At the rev-vdW-DF2 level, NiSiV (F-43m) shows a total magnetic moment per atom of 0.29 μB/atom.
According to PBEsol, CrHfN3Ti (P3m1) (-2.4% [0001] uniaxial strain) has a total magnetic moment per atom of 0.00 μB/atom.
At the PBE+U level, Ag4NiF7 (F-43m) shows a total magnetic moment per atom of 0.08 μB/atom.
At the PBEsol level, C15 GdNi2 shows a total magnetic moment per atom of 0.00 μB/atom. Measurements on GdNi2 (Fd-3m) find a saturation moment per atom of 2.37 μB (cubic Laves, 4.2 K).